Cu3AsSe4 (Pmn21, orthorhombic)
functional: DFT-HSE06
theoretical band gap: 0.2 eV
measured: Cu3AsSe4 (I-42m): band gap = 0.88 eV (298 K)

CaPb3Se4 (Pm-3m)
functional: r2SCAN+rVV10
theoretical band gap: 0.6 eV

Sr2SbH (P4/nmm, tetragonal), start: r²SCAN
functional: GW (G0W0@r2SCAN)
theoretical band gap: 1.9 eV

FeIrO4 (Cmmm, orthorhombic)
functional: DFT-HSE06
theoretical band gap: 0.6 eV

Ca2Zr7O16 (R-3, rhombohedral)
functional: DD-r2SCANH with spin-orbit coupling
theoretical band gap: 6.4 eV

PbY5Te4 (Immm)
functional: r2SCAN+rVV10
theoretical band gap: 0.0 eV

MnIrO4 (Cmmm, orthorhombic)
functional: DFT-HSE06
theoretical band gap: 0.0 eV

Y6RuSe5 (C2/m)
functional: DFT-HSE06
theoretical band gap: 0.0 eV